Calculated properties

DFT (LDA) predicts that Rb2K2Ag2AsP in Pm has a ΔE_mix vs. P21/m RbKAgP and P21/m RbKAgAs of 0.611 meV atom⁻¹.